DFT results

Calculations on LiBS2 [P3m1] (-1% uniaxial strain along [0001]) with DFT (LDA) yield a lowest optical-branch frequency at the BZ center (negative for an imaginary mode) of 121.9 cm⁻¹, a mean clamped-ion dielectric constant of 6.363 and an orientationally averaged refractive index in the long-wavelength limit of 2.522. With CHGNet 0.3.0+D3(BJ) (machine-learned potential), we obtain for CdZnTe2 [P3m1, No. 156] a lowest optical-branch frequency at the BZ center (negative for an imaginary mode) of 16.01 cm⁻¹. With DFT-PBE, we obtain for HgMgSeTe [R3m, No. 160] (remark: doubtful) a lowest optical-branch frequency at the BZ center (negative for an imaginary mode) of 18.79 cm⁻¹. With PET-MAD-S 1.6 (machine-learned potential), we obtain for Sn3CGe2 [Cm, No. 8] a lowest optical-branch frequency at the BZ center (negative for an imaginary mode) of 44.85 cm⁻¹. Calculations on MgCdZn2O4 [P3m1, No. 156] with MACE-MPA-0 (machine-learned potential) yield a lowest optical-branch frequency at the BZ center (negative for an imaginary mode) of 49.18 cm⁻¹. With MACE-MPA-0 (machine-learned potential), we obtain for CsBa2AsCl2 [P-6m2, No. 187] (+0.75% uniaxial strain along [11-20]) a lowest optical-branch frequency at the BZ center (negative for an imaginary mode) of 31.47 cm⁻¹. Calculations on MgZnO2 [R-3m, No. 166] (-2.25% uniaxial strain along [0001]) with DFT-PBEsol yield a lowest optical-branch frequency at the BZ center (negative for an imaginary mode) of 174.5 cm⁻¹ and a mean clamped-ion dielectric constant of 4.013. Calculations on Ga2TeSe [P3m1, No. 156] (+1.6% biaxial strain in the (0001) plane) with MACE-MPA-0+D3(BJ) (machine-learned potential) yield a lowest optical-branch frequency at the BZ center (negative for an imaginary mode) of 24.04 cm⁻¹. Calculations on NiAs-type AuSn (+1.5% shear strain between [0001] and [11-20]) with PET-OMat-S (machine-learned potential) yield a lowest optical-branch frequency at the BZ center (negative for an imaginary mode) of 43.27 cm⁻¹. Calculations on YPtSb [F-43m] (+1% biaxial strain in the (001) plane) with PET-OMat-S (machine-learned potential) yield a lowest optical-branch frequency at the BZ center (negative for an imaginary mode) of 118.3 cm⁻¹. With DFT-PBE, we obtain for cubic VFeSb (on the lattice of NbFeSb) a lowest optical-branch frequency at the BZ center (negative for an imaginary mode) of 171.4 cm⁻¹. Calculations on tetragonal LaOBiS2 (-0.75% uniaxial strain along [110]) with PET-MAD-S 1.6+D3(BJ) (machine-learned potential) yield a lowest optical-branch frequency at the BZ center (negative for an imaginary mode) of 23.25 cm⁻¹.